Computed values

disordered RuO2 layer on Ru(0001), with 3.8 OH per nm² (a model of ruthenium's native oxide), reaction O-H* + Hf(NMe2)4 → O-Hf(NMe2)3* + HNMe2 (Hf(NMe2)4 = tetrakis(dimethylamido)hafnium) at a full inhibitor layer of aniline (bound by aniline + OH* → C6H6N* + H2O; 3.8 per nm²), less one molecule per cell,, 1.57 nm² cell, gas at 10 Pa by transition-state theory on rev-vdW-DF2//r2SCAN+rVV10 (remark: not checked against measurements; from a constrained structure, not a true saddle; its electronic state is in doubt; one patch of a glass that a learned potential made; the top may be a constrained point on the way into the layer; with estimated vibrations) -> log10 of the net turnover frequency in s⁻¹ at 150 °C, neglecting competing reactions -4.7, log10 of the net turnover frequency in s⁻¹ at 250 °C, neglecting competing reactions -4.8, log10 of the net turnover frequency in s⁻¹ at 350 °C, neglecting competing reactions -4.9
HfO2:Be (3.12 cat%) in the monoclinic P21/c phase with compensating V_O on 1.56% of sites, unstressed, disorder represented by a single Hf31BeO63 quasirandom cell by r2SCAN+rVV10 -> monoclinic angle 99.2 deg, volume per cation site 34.21 Å3
a-InGaZnO4 (cooling rate 270 K/ps), In atom (neighbours O at 2.09, 2.11, 2.13, 2.15 and 2.25 Å; nearest metal Ga at 2.97 Å; 2.03 Å from the defect) at an O vacancy (charge +1; the missing O was bonded to 2 In and 1 Ga; nearest metals Ga at 1.8 Å, In at 2.0 Å, In at 2.5 Å, Ga at 3.5 Å and In at 3.5 Å) by LAK on r2SCAN geometries (remark: a learned potential made the glass; this form is never the stable one in HSE06) -> s-projected atomic spin population (PAW sphere) 0.011 electrons, p contribution to the atom's net spin in its projector augmented-wave (PAW) sphere 0.017 electrons, local d spin magnetization in the PAW sphere 0.007 electrons
monoclinic zirconium oxide [P21/c, no. 14], Te substitutional on O (Te_O), oxygen site having 4 zirconium neighbours, mean distance 2.21 Å, excess of spin-up over spin-down worth 0 μB at charge +4 and 1 μB at charge +3 by DFT-HSE06 (remark: it has rearranged away from the named sites; one charge is never the lowest (negative U); an unsure charge correction; the host also self-traps holes; such energies were too low in their lab check) -> vertical emission energy for radiative hole capture at charge state +3 1.55 eV, vertical photoionization energy for hole emission from charge state +4 4.38 eV
clean Si(001)-(2×1), reaction PH2C(CH3)3(g) → PHC(CH3)3* + H* (dissociative adsorption) at the two atoms of one dimer (bare Si and bare Si), lateral cell area of 2.36 nm² by rev-vdW-DF2//r2SCAN+rVV10 (remark: r2SCAN+rVV10 missed its lab check on barriers) -> forward reaction barrier from the adsorbed state 0.74 eV, transition-state energy relative to the separated reactants -0.86 eV, barrier for the reverse reaction 1.41 eV
pristine Ru(0001), reaction C4H7O* + H2O → butanal + OH* at a full inhibitor layer of butanal (bound by butanal → C4H7O* + ½ H2; 3.8 per nm²), slab cell with a surface area of 1.57 nm² by r2SCAN+rVV10 (remark: this method missed its lab check on layers' densities and losses; includes a rearrangement of the surface) -> transition-state energy relative to the adsorbed state 0.59 eV
gas-phase reaction SnH3(NH2) → SnH3 + NH2 by PBE0-D3(BJ) (remark: not checked against measurements) -> bond dissociation enthalpy (BDE) at 298 K 299.0 kJ mol⁻¹, ΔrS(298 K, 1 bar) 144 J/(mol K)
reactant complex of the gas-phase reaction Zr(N(CH3)2)4 + Si(NH2)4 → Zr(NHSi(NH2)3)(N(CH3)2)3 + HN(CH3)2, singlet; second reactant: a molecular model of an amino group; surface modeled: silicon nitride by PBE0-D3(BJ)//ωB97X-D3(BJ) (remark: not checked against measurements) -> relative enthalpy ΔH at 298 K (isolated reactants taken as zero) -64.1 kJ mol⁻¹
Ti in place of one Si atom 2.5 Å below the Si-terminated tetragonal MoSi2(112) surface by r2SCAN+rVV10 on rescaled rev-vdW-DF2 geometries (remark: the same calculation in rev-vdW-DF2 missed its lab check on pure metals) -> Ti_Si defect formation energy with chemical potentials from solid Ti and solid Si 0.18 eV, ΔE_seg (this site minus the equivalent site at 4.4 Å depth) -0.40 eV
H2O* + O* → 2 OH* on the Pt(111) surface by harmonic transition-state theory on RPBE//rev-vdW-DF2 -> log10 of the forward rate constant in s⁻¹ at 200 °C, per site at unit coverages 4.1, log10 of the forward rate constant in s⁻¹ at 300 °C, per site at unit coverages 5.5, log10 of the forward rate constant in s⁻¹ at 400 °C, per site at unit coverages 6.4
near-interfacial As DB backed by one Al and two Ga in the Al2O3/GaAs(001) heterostructure (As-terminated substrate), 1.0 Å into the GaAs from interface 2, the lower As-terminated (001) face of GaAs against Al2O3, total charge 0, reaction: As• + H2O → As-OH + H by LC-ωPBE (remark: one path at one site in one model; the released atom ends up bonded, not free; an end point may not be fully relaxed; the end is hardly a minimum; more than one step, with one saddle converged; the products have a lower arrangement; not checked against measurements) -> reverse energy barrier 0.10 eV
(101) surface of α-cristobalite SiO2 with a single-silanol density of 4.9 nm⁻², surface O atom (bonded to Si, and to Al of the adsorbate; 0.3 Å below the adsorbate-free surface's top heavy atom) beside the adsorbed product of the step O-AlMe(OiPr)* + O3 → O-Al(OiPr)(CH2-OOOH)* (earlier: AlMe2(OiPr) monomer binds at O-H and loses Me as CH4), surface coverage 0.61 nm⁻² by r2SCAN ΔSCF on r2SCAN+rVV10 geometries (remark: its lab check passed, but had no case like this; the product may have lower forms) -> O 1s core-level binding energy (CLBE, from the surface's pre-adsorption vacuum level, aligned to one measured peak) 536.94 eV, binding energy offset of the oxygen 1s photoemission peak from the substrate's own peak -1.04 eV, ΔBE_initial(O 1s) vs. substrate peak -0.93 eV, core-hole screening contribution to the O 1s BE shift relative to the substrate signal -0.11 eV
layered hexagonal (held flat) Al0.75Sc0.25N with P on 8.33% of the anion sites, unstressed, disorder represented by a single Al36Sc12P4N44 quasirandom cell by HSE06 on r2SCAN+rVV10 geometries (remark: not checked against measurements) -> VBM relative to wurtzite, aligned at the anions 0.78 eV, E_CBM − E_CBM(wurtzite), aligned at the anions 0.06 eV
gaseous WO2Cl, 10 Pa in N2 diluent (100 Pa) by unimolecular rate theory on r2SCAN-D4//PBE0-D3(BJ) (remark: the same calculation in ωB97M-V missed its lab check on main-group rates) -> lg(k_upper / s⁻¹) at 100 °C, one-step unimolecular decomposition, sum over channels -53.3, lg(k_upper / s⁻¹) at 200 °C, one-step unimolecular decomposition, sum over channels -39.3, lg(k_upper / s⁻¹) at 300 °C, one-step unimolecular decomposition, sum over channels -30.3, lg(k_upper / s⁻¹) at 400 °C, one-step unimolecular decomposition, sum over channels -24.0
clean W(110) vs. a-Si3N4 bearing 4.3 NH2/nm² and 4.3 NH/nm², initial uptake of AlCl3 after the inhibitor aniline (100 Pa; a layer with a one-molecule gap in each cell wherever it stays), precursor pressure at the surface 10 Pa by transition-state theory on optB88-vdW//r2SCAN+rVV10 (no better than guessing on published processes) (remark: r2SCAN+rVV10 missed its lab check on sticking probabilities; first steps on ideal surfaces, not a film's selectivity; one patch of a glass that a learned potential made; the slab has a lower form; this approach missed its lab check on selectivity; uptake on Si3N4 may be too high; uptake on W(110) may be too high) -> base-10 logarithm of the uptake rate on W(110) relative to Si3N4 at 150 °C 0.0, base-10 logarithm of the uptake rate on W(110) relative to Si3N4 at 250 °C 0.0, base-10 logarithm of the uptake rate on W(110) relative to Si3N4 at 350 °C 0.0
polar orthorhombic (Pca21) ZrO2 with Ga on 12.5% of the cation sites and F on 6.25% of the anion sites, stress-free, one quasi-random Zr28Ga4O60F4 cell, uniform polarization reversal with oxygen crossing the cation planes, through Pbcm by DFT (LDA) (remark: the same calculation in r2SCAN+rVV10 missed its lab check; real films switch at far lower fields) -> E_c,int from the path's maximum slope, forward direction 11.6 MV/cm, ideal coercive field from the steepest point of the switching energy profile, backward 11.9 MV/cm